Computed values

BN (boron nitride) (space group F-43m, No. 216), Mg_B-V_N associate, charge +1, spin 1/2, about C3v symmetry, nucleus: B with 4 N at 1.55 to 1.57 Å, 2.58 Å from the atom with the most spin, mean of 3 alike
functional: DD-PBE0 on HSE06 geometries
remark: the sign means little, as η is near 1
e²qQ/h for ¹¹B: -0.34 MHz